C₁₄H₆Br₂O₂ (P1̄) by r2SCAN+SOC -> r2SCAN band gap with spin-orbit coupling 1.44 eV
C₁₀H₇Br₂NO₂ (P1̄) by r2SCAN+SOC -> r2SCAN band gap with spin-orbit coupling 3.35 eV
SO₂ (Aea2) by r2SCAN+SOC -> r2SCAN band gap with spin-orbit coupling 2.82 eV
C₁₀H₁₆MoN₆ (P1̄) by r2SCAN+SOC -> r2SCAN band gap with spin-orbit coupling 1.53 eV
Sr2SnSeS3 (Ama2) by r2SCAN+SOC -> r2SCAN band gap with spin-orbit coupling 2.65 eV
Rb₂Li₂ThSe₄ (C2/m) by r2SCAN+SOC -> r2SCAN band gap with spin-orbit coupling 2.56 eV
AgGe₂AsSe₆ (C2/c) by r2SCAN+SOC -> r2SCAN band gap with spin-orbit coupling 0.97 eV
BaPt₂S₃ (P4₁2₁2) by r2SCAN+SOC -> r2SCAN band gap with spin-orbit coupling 1.23 eV
CdGe(PO₄)₂ (C2/m) by r2SCAN+SOC -> r2SCAN band gap with spin-orbit coupling 3.67 eV
Rb₃Ca₂HgF₉ (P3̄m1) by r2SCAN+SOC -> r2SCAN band gap with spin-orbit coupling 4.22 eV
La₃SbO₇ (Cmcm) by r2SCAN+SOC -> r2SCAN band gap with spin-orbit coupling 3.59 eV
CaTaNbO6 (P-31c) by r2SCAN+SOC -> r2SCAN band gap with spin-orbit coupling 4.31 eV